First-principles data

formula	symmetry	theory	surface energy σ [J m-2]
Bi₅Mn₇O₁₈(33̄2) surface	No. 2	r2SCAN	0.42